First-principles data

crystal	space group	method	result
PtRhCa4	C2/c, #15	DFT (r2SCAN)	stiffness coefficient c44 20.3 GPa; stiffness coefficient c55 18.1 GPa; stiffness coefficient c66 8.4 GPa; stiffness coefficient c15 7.1 GPa; stiffness coefficient c25 4.0 GPa; stiffness coefficient c35 3.1 GPa
MnSrF6	R-3, #148	r2SCAN+U	stiffness coefficient c15 -14.5 GPa